Simulation summary

Compound, System, Theory, Remark, "Al 2p3/2 binding energy (referenced to the vacuum level of the adsorbate-free surface, calibrated to one measured line) [eV]"
AlN(0001) with 3/4 ML of F (1 ML = one per top-layer Al atom), "surface Al atom (bonded to 3 N and F; 1.8 Å below the adsorbate-free surface's top heavy atom) beside intact adsorbed ZrCl4, at a coverage of 1.00/nm²", r²SCAN ΔSCF on r²SCAN+rVV10 geometries, "its lab check passed, but had no case like this; the slab has an unscreened polarization field; the slab's own field lowers the top's lines by roughly 0.55 eV against the substrate's; its calibration, in a metal, may not carry over; a bond of the surface opens", 80.87
"Al2O3 (amorphous, bare surface)", "surface Al atom (bonded to 3 O, and to C of the adsorbate; 0.1 Å below the adsorbate-free surface's top heavy atom) beside reacted InMe3 (split into C2H6In (on O) and CH3 (on Al)), at a coverage of 0.90/nm²", r²SCAN ΔSCF on r²SCAN+rVV10 geometries, "its lab check passed, but had no case like this; one small patch, and a learned potential made the glass; its calibration, in a metal, may not carry over; other products may be lower", 79.08